First-principles data

crystal  symmetry  method  electronic density of states near the Fermi level (within about 0.2 eV) [states/eV per atom]  average vF [10⁵ m/s]
orthorhombic TeSe2  Cmmm  r²SCAN  0.611  4.168